Crystal, Symmetry, Case, Functional, Average distance between the defect Si atom and 3 neighboring N atoms [Å]
wurtzite AlN, P63mc, "Si on Al's site next to a vacancy of N, charge -1, Cs symmetry", HSE06 at r2SCAN's lattice, 1.846